Calculations on the reaction [C7H5O2]* + Ru(tmm)(CO)3 → [C7H5O2]Ru(tmm)(CO)2* + CO (Ru(tmm)(CO)3 = tricarbonyl(trimethylenemethane)ruthenium) at a full inhibitor layer of benzoic acid (bound by PhCOOH + OH* → C7H5O2* + H2O; 0.7 per nm²) on amorphous SiO2 with a methylated surface, used as a model of SiOCH, having 2.8 Si-CH3 and 1.4 OH per square nanometer (1.45 nm² cell) with r2SCAN+rVV10 (remark: an unconfirmed saddle; one patch of a glass that a learned potential made; the slab may have a lower form) yield a reacting Ru-O distance at the transition state of 2.66 Å and a reacting Ru-C distance at the transition state of 2.83 Å. Calculations on the reaction RuO4 → RuO3* + O* at a full inhibitor layer of 1,2,4-triazole (bound by triazole → C2H2N3* + ½ H2; 5.4 per nm²) on Cu (111), bare (1.48 nm² cell) with r2SCAN+rVV10 (remark: the inhibitors move aside, over an unknown barrier) yield a reacting Ru-O distance at the transition state of 2.69 Å, a reacting Ru-Cu distance at the transition state of 3.37 Å and a reacting O-Cu distance at the transition state of 1.89 Å. With r2SCAN+rVV10, we obtain for the reaction [C2H5O]* + Ru(tmm)(CO)3 → [C2H5O]Ru(tmm)(CO)2* + CO (Ru(tmm)(CO)3 = tricarbonyl(trimethylenemethane)ruthenium) at a full inhibitor layer of ethanol (bound by EtOH + OH* → C2H5O* + H2O; 4.7 per nm²), less one molecule per cell, on amorphous Ta2O5 with 4.7 OH/nm² (1.27 nm² cell) (remark: an unconfirmed saddle; one patch of a glass that a learned potential made; the slab has a lower form) a reacting Ru-O distance at the transition state of 2.89 Å and a reacting Ru-C distance at the transition state of 2.87 Å. With r2SCAN+rVV10, we obtain for the reaction [C5H7O2]* + Ru(tmm)(CO)3 → [C5H7O2]Ru(tmm)(CO)2* + CO (Ru(tmm)(CO)3 = tricarbonyl(trimethylenemethane)ruthenium) at a full inhibitor layer of acetylacetone (enol) (bound by Hacac + OH* → C5H7O2* + H2O; 3.3 per nm²) on amorphous HfO2 with 6.7 OH/nm² (1.19 nm² cell) (remark: one patch of a glass that a learned potential made) a reacting Ru-O distance at the transition state of 2.77 Å and a reacting Ru-C distance at the transition state of 2.93 Å.